formula & space group & case & method & remark & result \\
\hline
InSc4AlSb6 & Cm & - & DFT-PBE & - & reciprocal of the direction-averaged inverse hole effective mass 0.801 m_e \\
antiperovskite Fe$_{3}$RhN & - & +1% biaxial strain in the (001) plane & DFT-PBE & doubtful & DOS near E$_{F}$ (about ±0.2 eV) 0.788 states/eV per atom; spin polarization near the Fermi level -55.77 % \\
ordered SnS$_{0.5}$Se$_{0.5}$ & - & freestanding sheet, +2.4% uniaxial strain along a shortest lattice vector, other dimensions held & rev-vdW-DF2 & - & ΔE vs. the undeformed cell 3.418 meV/atom; uniaxial membrane stress (negative in compression) 1.056 N/m \\
wurtzite SiGe & P63mc & - & optB88-vdW & - & VRH shear modulus G 56.48 GPa; Young's modulus (Voigt–Reuss–Hill average) 134.3 GPa; ΔE relative to P$\bar{6}$m2 15.00 meV/atom; VRH Poisson's ratio 0.189; hardness (Vickers, empirical estimate) 8.529 GPa \\